Simulation summary

MS1 predicts that MnRhAs (space group P63mc) has a net magnetic moment μ of 1.19 μB per atom. LDA gives Cr$_{2}$AsPS$_{8}$ (space group Cm, no. 8) a net magnetic moment μ of 0.49 μB per atom. HSE06 gives a slab cut parallel to the (110) plane of Cs$_{2}$LiFeCl$_{6}$ (roughly 14 angstroms thick) (remark: not the ground state) a net magnetic moment μ of 0.50 μB per atom. HSE06 gives CuMoO$_{4}$ (110) (space group Cmcm, no. 63) (9.6 Å slab) a net magnetic moment μ of 0.17 μB per atom. LDA gives GdRuSi (100) (space group P4/nmm, no. 129) (10.4 Å slab) a net magnetic moment μ of 2.38 μB per atom. r²SCAN gives the (100) surface of Co4Ni3 (space group Immm) (6.1 Å film) a net magnetic moment μ of 1.44 μB per atom. PBEsol gives ScMnGe (100) (space group P4/nmm, no. 129) (9.5 Å slab) a net magnetic moment μ of 0.69 μB per atom. PBEsol+U+SOC predicts that Li3PrSb2 (space group P-3m1) has a net magnetic moment μ of 0.33 μB per atom. r²SCAN gives a slab cut parallel to the (110) plane of MgTiCuIn (approximately 11 Å thick, with Ga on the outermost In sites) a net magnetic moment μ of 0.26 μB per atom. HSE06 gives the (100) surface of CaCo2Sb2 (space group I4/mmm) (8.5 Å film) a net magnetic moment μ of 0.60 μB per atom. rVV10 gives a free-standing 2D crystal of NbFeSe$_{2}$ (space group P2$_{1}$/c, no. 14) (1L) a net magnetic moment μ of 0.46 μB per atom. HLE17 gives PrTlTe$_{2}$ (space group R-3m, no. 166) a net magnetic moment μ of 0.57 μB per atom.